DFT results

Al4Co3Cu [#123], [100] axis strained uniaxially by -1.2% by MACE-MPA-0 (machine-learned potential) => energy relative to the unstrained cell 0.950 meV/atom, uniaxial stress, positive in tension -2.148 GPa
AlCo2Cu5 [#166], [0001] axis strained uniaxially by +0.75% by MACE-MPA-0 (machine-learned potential) => energy relative to the unstrained cell 0.428 meV/atom, uniaxial stress, positive in tension 1.506 GPa
Sb2InSn [P4/mmm], -2% biaxial strain in the (001) plane by optB88-vdW (remark: doubtful) => energy relative to the unstrained cell 9.517 meV/atom
AlTiZn [#194], [1-100] axis strained uniaxially by +2% by LDA => energy relative to the unstrained cell 3.533 meV/atom, uniaxial stress, positive in tension 3.966 GPa
Cd2S2Se3TeZn4 [#8], +2% strain along [001], no Poisson relaxation by PET-OMAD-S+D3(BJ) (machine-learned potential) => energy relative to the unstrained cell 2.818 meV/atom, uniaxial stress, positive in tension 1.925 GPa
AuBaScTe3 [#63], (001) in-plane biaxial strain of -2.4% by r²SCAN => energy relative to the unstrained cell 11.26 meV/atom, mean in-plane stress, positive in tension -2.576 GPa
Fe4InTi [#216], (111) in-plane biaxial strain of +0.8% by LDA (remark: doubtful) => energy relative to the unstrained cell 1.724 meV/atom, mean in-plane stress, positive in tension 2.871 GPa
HfSi4C4Sn [Cm], +3% biaxial strain in the (001) plane, other dimensions held by GAM => energy relative to the unstrained cell 23.05 meV/atom, mean in-plane stress, positive in tension 8.929 GPa